Simulation summary

Fe_ad on free-standing ML 2H-MoSe₂ by DFT-HSE06 (remark: a hybrid suits the metal reservoir poorly; not checked against measurements) => zero-charge defect formation energy, bcc iron metal reservoir 2.72 eV
Nb interstitial inside the layer of free-standing monolayer 2H-MoS₂ by rev-vdW-DF2 (remark: the same atoms are lower as another defect; not checked against measurements) => zero-charge defect formation energy, bcc niobium metal reservoir 4.21 eV
an adatom of Cr on free-standing monolayer 1T-PtSe2 by rev-vdW-DF2 (remark: the same atoms are lower as another defect; not checked against measurements) => zero-charge defect formation energy, bcc chromium metal reservoir 2.29 eV
Zr-for-B substitution in a suspended h-BN monolayer by DFT-HSE06 (remark: depends on the cell's size; not checked against measurements) => zero-charge formation energy relative to hcp Zr and alpha-B 4.16 eV
Si_Ge in free-standing puckered monolayer GeSe by rev-vdW-DF2 (remark: a lower bound, as the guest's own compounds aren't counted; not checked against measurements) => E_form of the neutral defect, Ge-rich, Si reference: diamond-structure bulk 0.54 eV, E_form of the neutral defect, Se-rich, Si reference: diamond-structure bulk 0.25 eV
neighbouring Hf_W + O_Se defect pair in a free-standing 2H-WSe₂ monolayer by DFT-HSE06 (remark: not checked against measurements) => formation energy when neutral (from hcp Hf, O2 gas, bcc W and solid Se) -2.67 eV
freestanding 1T-SnS₂ monolayer with one Si adatom by DFT-HSE06 (remark: depends on the cell's size; the same atoms are lower as another defect; not checked against measurements) => formation energy when neutral (from diamond-structure Si) 1.96 eV
silicon atom replacing tin in a free-standing SnO monolayer by r2SCAN+rVV10 (remark: the same atoms are lower as another defect; not checked against measurements) => formation energy when neutral (from diamond-structure Si and α-Sn) -0.44 eV